DFT results

- Ba2Cu3Se2O2 [I4/mmm]: r²SCAN volume 18.5 Å³/atom
- Sn₂AgMgSr [I4̄m2, No. 119]: GGA-PBEsol volume 25.7 Å³/atom
- Y3Rh2Ag [P4/mmm]: r²SCAN volume 21.2 Å³/atom
- Hf4NbVGe4 [P4/m]: r²SCAN volume 17.6 Å³/atom